{"compound": "Mo(CH2CHCH2)4 adsorbed on Mo(110)", "method": "detailed balance with unit sticking on optB88-vdW//rev-vdW-DF2", "remark": "the same calculation in rev-vdW-DF2 missed its lab check on binding energies", "log₁₀ of the desorption rate coefficient in s⁻¹ at 200 °C": -9.5, "log₁₀ of the desorption rate coefficient in s⁻¹ at 300 °C": -4.9, "log₁₀ of the desorption rate coefficient in s⁻¹ at 400 °C": -1.7}
{"compound": "Al(CH3CH(CH2)CH3)Cl2 adsorbed on Al/Ni-terminated NiAl(110)", "method": "detailed balance with unit sticking on optB88-vdW//rev-vdW-DF2", "remark": "the same calculation in rev-vdW-DF2 missed its lab check on binding energies", "log₁₀ of the desorption rate coefficient in s⁻¹ at 200 °C": -1.3, "log₁₀ of the desorption rate coefficient in s⁻¹ at 300 °C": 2.1, "log₁₀ of the desorption rate coefficient in s⁻¹ at 400 °C": 4.4}
{"compound": "Al(CH3)ClI/θ-CuAl2(001) (Al-terminated)", "method": "detailed balance with unit sticking on optB88-vdW//rev-vdW-DF2", "remark": "the same calculation in rev-vdW-DF2 missed its lab check on binding energies", "log₁₀ of the desorption rate coefficient in s⁻¹ at 200 °C": -2.0, "log₁₀ of the desorption rate coefficient in s⁻¹ at 300 °C": 1.4, "log₁₀ of the desorption rate coefficient in s⁻¹ at 400 °C": 3.7}
{"compound": "SiBr2 adsorbate on Mo3Si(110), Si-terminated", "method": "detailed balance with unit sticking on r2SCAN+rVV10//rev-vdW-DF2", "remark": "the same calculation in rev-vdW-DF2 missed its lab check on binding energies; some starts fell apart, so it may be short-lived", "log₁₀ of the desorption rate coefficient in s⁻¹ at 200 °C": -11.6, "log₁₀ of the desorption rate coefficient in s⁻¹ at 300 °C": -6.6, "log₁₀ of the desorption rate coefficient in s⁻¹ at 400 °C": -3.2}
{"compound": "IrF5_ads on iridium (111)", "method": "detailed balance with unit sticking on r2SCAN+rVV10//rev-vdW-DF2", "remark": "the same calculation in rev-vdW-DF2 missed its lab check on binding energies", "log₁₀ of the desorption rate coefficient in s⁻¹ at 200 °C": -26.7, "log₁₀ of the desorption rate coefficient in s⁻¹ at 300 °C": -18.9, "log₁₀ of the desorption rate coefficient in s⁻¹ at 400 °C": -13.4}
{"compound": "HCl on Ni-terminated delta-Ni2Si(100) (axes b < a < c)", "method": "detailed balance with unit sticking on rev-vdW-DF2", "remark": "this method missed its lab check on binding energies; some starts fell apart, so it may be short-lived", "log₁₀ of the desorption rate coefficient in s⁻¹ at 200 °C": 9.5, "log₁₀ of the desorption rate coefficient in s⁻¹ at 300 °C": 10.2, "log₁₀ of the desorption rate coefficient in s⁻¹ at 400 °C": 10.7}
{"compound": "atomic F adsorbed on Mo/Si-terminated tetragonal MoSi2(110)", "method": "detailed balance with unit sticking on optB88-vdW//rev-vdW-DF2", "remark": "the same calculation in rev-vdW-DF2 missed its lab check on binding energies", "log₁₀ of the desorption rate coefficient in s⁻¹ at 200 °C": -37.7, "log₁₀ of the desorption rate coefficient in s⁻¹ at 300 °C": -28.6, "log₁₀ of the desorption rate coefficient in s⁻¹ at 400 °C": -22.3}
{"compound": "AlHF2_ads on ruthenium (0001)", "method": "detailed balance with unit sticking on r2SCAN+rVV10//rev-vdW-DF2", "remark": "the same calculation in rev-vdW-DF2 missed its lab check on binding energies", "log₁₀ of the desorption rate coefficient in s⁻¹ at 200 °C": -13.3, "log₁₀ of the desorption rate coefficient in s⁻¹ at 300 °C": -8.1, "log₁₀ of the desorption rate coefficient in s⁻¹ at 400 °C": -4.5}
{"compound": "SiF3CH3 adsorbed on Si-terminated tetragonal WSi2(112)", "method": "detailed balance with unit sticking on optB88-vdW//rev-vdW-DF2", "remark": "the same calculation in rev-vdW-DF2 missed its lab check on binding energies", "log₁₀ of the desorption rate coefficient in s⁻¹ at 200 °C": 12.0, "log₁₀ of the desorption rate coefficient in s⁻¹ at 300 °C": 12.5, "log₁₀ of the desorption rate coefficient in s⁻¹ at 400 °C": 12.8}
{"compound": "AlCpCl2 adsorbed on Al-terminated Al3Ti(110)", "method": "detailed balance with unit sticking on optB88-vdW//rev-vdW-DF2", "remark": "the same calculation in rev-vdW-DF2 missed its lab check on binding energies", "log₁₀ of the desorption rate coefficient in s⁻¹ at 200 °C": -4.9, "log₁₀ of the desorption rate coefficient in s⁻¹ at 300 °C": -1.0, "log₁₀ of the desorption rate coefficient in s⁻¹ at 400 °C": 1.7}
{"compound": "RuCl4 adsorbate on RuAl(100), Al-terminated", "method": "detailed balance with unit sticking on rev-vdW-DF2", "remark": "this method missed its lab check on binding energies", "log₁₀ of the desorption rate coefficient in s⁻¹ at 200 °C": -53.9, "log₁₀ of the desorption rate coefficient in s⁻¹ at 300 °C": -41.4, "log₁₀ of the desorption rate coefficient in s⁻¹ at 400 °C": -32.6}
{"compound": "SiCl3OC(CH3)(CHC(CH3)(O)) adsorbed on the silicon-terminated (011) surface of PtSi (indexed with b < a < c)", "method": "detailed balance with unit sticking on RPBE//rev-vdW-DF2", "remark": "the same calculation in rev-vdW-DF2 missed its lab check on binding energies; a lower, chelated state may have been missed", "log₁₀ of the desorption rate coefficient in s⁻¹ at 200 °C": 8.0, "log₁₀ of the desorption rate coefficient in s⁻¹ at 300 °C": 9.9, "log₁₀ of the desorption rate coefficient in s⁻¹ at 400 °C": 11.2}
{"compound": "CH3N(CH3)CH2CHCH2 adsorbed on Ni/Si-terminated NiSi(111)", "method": "detailed balance with unit sticking on optB88-vdW//rev-vdW-DF2", "remark": "the same calculation in rev-vdW-DF2 missed its lab check on binding energies", "log₁₀ of the desorption rate coefficient in s⁻¹ at 200 °C": -4.4, "log₁₀ of the desorption rate coefficient in s⁻¹ at 300 °C": -0.1, "log₁₀ of the desorption rate coefficient in s⁻¹ at 400 °C": 2.9}
{"compound": "SiCl3OC(CH3)(CHC(CH3)(O)) adsorbed on Co/Si-terminated CoSi(100)", "method": "detailed balance with unit sticking on r2SCAN+rVV10//rev-vdW-DF2", "remark": "the same calculation in rev-vdW-DF2 missed its lab check on binding energies; a lower, chelated state may have been missed; the slab's lower magnetic state isn't used", "log₁₀ of the desorption rate coefficient in s⁻¹ at 200 °C": -5.9, "log₁₀ of the desorption rate coefficient in s⁻¹ at 300 °C": -1.5, "log₁₀ of the desorption rate coefficient in s⁻¹ at 400 °C": 1.6}
{"compound": "CH3/CoAl(110) with mixed Al/Co termination", "method": "detailed balance with unit sticking on rev-vdW-DF2", "remark": "this method missed its lab check on binding energies", "log₁₀ of the desorption rate coefficient in s⁻¹ at 200 °C": -7.1, "log₁₀ of the desorption rate coefficient in s⁻¹ at 300 °C": -3.0, "log₁₀ of the desorption rate coefficient in s⁻¹ at 400 °C": -0.2}
{"compound": "BH2Cl_ads on cobalt (0001)", "method": "detailed balance with unit sticking on optB88-vdW//rev-vdW-DF2", "remark": "the same calculation in rev-vdW-DF2 missed its lab check on binding energies", "log₁₀ of the desorption rate coefficient in s⁻¹ at 200 °C": -2.5, "log₁₀ of the desorption rate coefficient in s⁻¹ at 300 °C": 0.9, "log₁₀ of the desorption rate coefficient in s⁻¹ at 400 °C": 3.2}
{"compound": "AlH(CH3)Cl adsorbed at the Al-terminated γ-TiAl(110) surface", "method": "detailed balance with unit sticking on rev-vdW-DF2", "remark": "this method missed its lab check on binding energies", "log₁₀ of the desorption rate coefficient in s⁻¹ at 200 °C": -0.7, "log₁₀ of the desorption rate coefficient in s⁻¹ at 300 °C": 2.5, "log₁₀ of the desorption rate coefficient in s⁻¹ at 400 °C": 4.7}
{"compound": "AlCp adsorbed on Al-terminated Al3Ta(110)", "method": "detailed balance with unit sticking on rev-vdW-DF2", "remark": "this method missed its lab check on binding energies", "log₁₀ of the desorption rate coefficient in s⁻¹ at 200 °C": 1.9, "log₁₀ of the desorption rate coefficient in s⁻¹ at 300 °C": 4.4, "log₁₀ of the desorption rate coefficient in s⁻¹ at 400 °C": 6.1}
{"compound": "CH2NH adsorbed on the (131) surface of C54-phase TiSi2 with mixed Si/Ti termination (lattice parameters a < b < c)", "method": "detailed balance with unit sticking on rev-vdW-DF2", "remark": "this method missed its lab check on binding energies", "log₁₀ of the desorption rate coefficient in s⁻¹ at 200 °C": -5.1, "log₁₀ of the desorption rate coefficient in s⁻¹ at 300 °C": -1.1, "log₁₀ of the desorption rate coefficient in s⁻¹ at 400 °C": 1.7}
{"compound": "SiF(CH3)3_ads on platinum (111)", "method": "detailed balance with unit sticking on optB88-vdW//rev-vdW-DF2", "remark": "the same calculation in rev-vdW-DF2 missed its lab check on binding energies", "log₁₀ of the desorption rate coefficient in s⁻¹ at 200 °C": 9.3, "log₁₀ of the desorption rate coefficient in s⁻¹ at 300 °C": 10.3, "log₁₀ of the desorption rate coefficient in s⁻¹ at 400 °C": 11.0}
{"compound": "Al(CH3)2F_ads on tungsten (110)", "method": "detailed balance with unit sticking on RPBE//rev-vdW-DF2", "remark": "the same calculation in rev-vdW-DF2 missed its lab check on binding energies; a bond is so stretched that an adsorbate may be little more than its pieces; some starts fell apart, so it may be short-lived", "log₁₀ of the desorption rate coefficient in s⁻¹ at 200 °C": 10.4, "log₁₀ of the desorption rate coefficient in s⁻¹ at 300 °C": 11.8, "log₁₀ of the desorption rate coefficient in s⁻¹ at 400 °C": 12.8}
{"compound": "F(ads) as an atomic adsorbate on Si-terminated Mo5Si3(110)", "method": "detailed balance with unit sticking on rev-vdW-DF2", "remark": "this method missed its lab check on binding energies", "log₁₀ of the desorption rate coefficient in s⁻¹ at 200 °C": -38.6, "log₁₀ of the desorption rate coefficient in s⁻¹ at 300 °C": -29.4, "log₁₀ of the desorption rate coefficient in s⁻¹ at 400 °C": -22.9}
{"compound": "surface-bound SiCl2F2 on IrSi (011) in the b < a < c axis setting, Si-terminated", "method": "detailed balance with unit sticking on optB88-vdW//rev-vdW-DF2", "remark": "the same calculation in rev-vdW-DF2 missed its lab check on binding energies", "log₁₀ of the desorption rate coefficient in s⁻¹ at 200 °C": 11.6, "log₁₀ of the desorption rate coefficient in s⁻¹ at 300 °C": 12.3, "log₁₀ of the desorption rate coefficient in s⁻¹ at 400 °C": 12.7}
{"compound": "HF/Ti5Si3(0001) with mixed Si/Ti termination", "method": "detailed balance with unit sticking on RPBE//rev-vdW-DF2", "remark": "the same calculation in rev-vdW-DF2 missed its lab check on binding energies; the program warned about an electronic state", "log₁₀ of the desorption rate coefficient in s⁻¹ at 200 °C": 12.2, "log₁₀ of the desorption rate coefficient in s⁻¹ at 300 °C": 12.6, "log₁₀ of the desorption rate coefficient in s⁻¹ at 400 °C": 12.9}